First-principles data

According to r²SCAN, MgAs2O6 (C2/m) (on the lattice of MgV2O6) has a mean nearest-neighbor separation of 1.743 Å and a ⟨d_NN⟩ (As site, 5-fold coordination) of 1.817 Å. According to HSE06+D3, monoclinic GaSeI (#12) (on the lattice of AlSeI) has a mean nearest-neighbor separation of 2.474 Å and a ⟨d_NN⟩ (Ga site, 4-fold coordination) of 2.474 Å. According to r²SCAN, cubic Rb3SeO4H (#215) (on the lattice of Cs3SeO4H) has a mean nearest-neighbor separation of 2.280 Å and a ⟨d_NN⟩ (Rb site, 6-fold coordination) of 3.097 Å. At the HSE06 level, monoclinic Zn5NiO6 (#12) (+3% shear strain between [100] and [010]) shows a mean nearest-neighbor separation of 2.105 Å, a shortest O–neighbor distance in the first coordination shell of 2.099 Å and a longest O bond length in the first coordination shell of 2.178 Å. According to r²SCAN, La4GaPS2 (P2/m) (on the lattice of Y4GaPS2) has a mean nearest-neighbor separation of 2.816 Å and a ⟨d_NN⟩ (La site, 6-fold coordination) of 2.838 Å. At the r²SCAN level, ScTi5 (P-62m) (on the lattice of ScHf5) shows a mean nearest-neighbor separation of 3.074 Å and a ⟨d_NN⟩ (Ti site, 12-fold coordination) of 3.166 Å. At the r²SCAN level, Mg2Ge2PBi3 (C2) (+4.5% shear strain between [001] and [010]) shows a mean nearest-neighbor separation of 2.548 Å, a shortest Ge–neighbor distance in the first coordination shell of 2.358 Å and a longest Ge bond length in the first coordination shell of 2.371 Å. According to r²SCAN, tetragonal Mg3Zn3S4Se2 (#99) (on the lattice of Mg3Cd3S4Se2) has a mean nearest-neighbor separation of 2.551 Å and a ⟨d_NN⟩ (Zn site, 6-fold coordination) of 2.684 Å.